{"formula": "Na2LiVH6", "sg": "P21/c", "xc": "DFT-r2SCAN", "volume [Å³ per atom]": 10.3}